According to r2SCAN on HSE06 geometries, the Al_{Si}–N_{O} complex in zircon-type HfSiO4 (charge +3, spin 1/2, about C1 symmetry, nucleus: O with 1 Si at 1.63 Å and 2 Hf at 2.11 to 2.33 Å, 2.85 Å from the atom with the most spin) has a ¹⁷O NQCC of -2.86 MHz and a net spin within the atom's Voronoi cell of 0.011 electrons.

At the r2SCAN+rVV10//rev-vdW-DF2 level, CoCp2 adsorbed on Co/Si-terminated CoSi(100) precovered with 14.1 Si per nm² (lateral cell area: 1.56 nm²) (remark: the same calculation in rev-vdW-DF2 missed its lab check on clean surfaces; the energy of spin polarization is rev-vdW-DF2's; the slab's lower magnetic state isn't used) shows a ΔΔE_ads vs. clean surface (positive = weaker binding) of 0.23 eV.